DFT results

[PBEsol] tetragonal AISe: ΔEf = -0.37 eV atom⁻¹; vs measured: formation enthalpy = -241.8 kJ/mol, or -0.6265 eV/atom
[r2SCAN] cadmium nitride CdN6 (space group C2, #5): average volume per atom = 14.3 Å³ per atom
[HSE06] intermetallic VAg3 (space group Pm-3m, #221): density of states N(E) averaged over approximately EF ± 0.2 eV = 0.383 states/eV per atom, spin polarization near the Fermi level = 11.42 %, maximum atom-resolved spin moment = 3.024 μB
[r2SCAN] CsBrF2 (space group R-3m), +1.5% biaxial strain in the (0001) plane: static relative permittivity = 7.0
[TM] Nb2PtAl3 (space group Cmmm): density of states N(E) averaged over approximately EF ± 0.2 eV = 0.346 states/eV per atom
[rVV10] lead chromium iodide PbCr2I6 (space group C2/m, #12): lowest zone-center optical phonon frequency (negative if imaginary) = -55.17 cm⁻¹
[TM] tantalum silicide TaSi (space group I41md, #109), on the lattice of TaAs: density of states N(E) averaged over approximately EF ± 0.2 eV = 0.873 states/eV per atom, average vF = 2.343 10⁵ m/s
[PBEsol] intermetallic Zr6FeIn2 (space group P-62m, #189): lowest zone-center optical phonon frequency (negative if imaginary) = 60.81 cm⁻¹
[HSE12s] tungsten chromium nitride WCrN (space group P4/nmm, #129): lowest zone-center optical phonon frequency (negative if imaginary) = 102.4 cm⁻¹
[PET-MAD-S 1.6 (machine-learned potential)] tantalum niobium tungsten carbide Ta2NbW3C4 (space group Pm, #6): ΔEf = -0.41 eV atom⁻¹
[MACE-MPA-0 (machine-learned potential)] AsBSi2 (space group I-42d, #122), +1% biaxial strain in the (100) plane: lowest zone-center optical phonon frequency (negative if imaginary) = 93.51 cm⁻¹
[PBEsol] GeMg2S4 (space group Fd-3m, #227): G_Hill = 36.41 GPa, Hill-averaged Young's modulus = 94.02 GPa, elastic modulus C11 = 111.1 GPa, elastic modulus C12 = 56.93 GPa, elastic modulus C44 = 44.40 GPa
[PBEsol] Al2WO6 (space group P-31m): ΔEf = -2.66 eV atom⁻¹
[r2SCAN] In3SbTe4Zn (space group P1, #1), on the lattice of ZnIn3AsTe4: lowest zone-center optical phonon frequency (negative if imaginary) = 52.83 cm⁻¹
[LDA] In4Se3S (space group Cm): hole eff. mass (directional harmonic avg.) = 0.120 mₑ
[r2SCAN] zincblende mercury(II) telluride, +1.2% biaxial strain in the (001) plane: E(ε) − E(0) = 1.053 meV per atom, average in-plane stress (σxx + σyy)/2 (tensile > 0) = 0.412 GPa